Calculations on SiF₂I₂ adspecies on the Si termination of tetragonal WSi₂(112) with rev-vdW-DF2 (remark: this method missed its lab check on binding energies) yield a harmonic free energy of adsorption at 10 Pa and 200 °C of 0.76 eV, a harmonic free energy of adsorption at 10 Pa and 300 °C of 1.02 eV and a harmonic free energy of adsorption at 10 Pa and 400 °C of 1.27 eV.